Calculated properties

Formula & System & Functional & Remark & Initial-state ΔBE(O 1s) vs. the O mean in the defect-free film [eV] & ΔE_B(O 1s, initial state) with respect to the same site in the defect-free cell [eV] \\
\hline
amorphous InGaZnO4 of low density (5.53 g/cm³) & O atom (bonded to 4 Zn; to 5 Zn without the defect; 2.78 Å from the defect) at interstitial H (charge -1; as a hydroxyl; nearest metals Ga at 2.4 Å, Zn at 2.5 Å, Ga at 2.7 Å, In at 2.9 Å and Zn at 3.0 Å) & r²SCAN & not checked against measurements; a learned potential made the glass; metals trap two of the electrons, and in HSE06 such forms are almost never as stable as charge +1; includes a lasting rearrangement of the glass; without the cell's charged background, about 0.2 eV higher per unit of positive charge; with the core hole its sign may differ & -0.43 & -0.81 \\